First-principles data

Q: What does DFT-r2SCAN give for indium niobate (InNbO₄) (Cmmm)?
A: The electron mass (along c) is 0.58 m_e, the electron mass (along a) is 0.78 m_e and the electron mass (along b) is 1.4 m_e.

Task: estimate the DFT-HSE06 result for Zr₄Sr₄O₁₁ (Pm).
Answer: calculated least direct gap 0.83 eV, calculated band gap with spin-orbit coupling 0.73 eV and calculated least direct gap with spin-orbit coupling 0.83 eV

Q: What does r2SCAN+rVV10 give for SmPr₂Rb₃Se₆ (C2/m)?
A: The mean electron mass is 0.53 m_e.

Task: estimate the r2SCAN+rVV10 result for PtK₂As₂Se₆ (P-3).
Answer: mean Bader charge (K) 0.81 e, mean Bader charge (Pt) 0.24 e, mean Bader charge (As) 0.51 e and mean Bader charge (Se) -0.48 e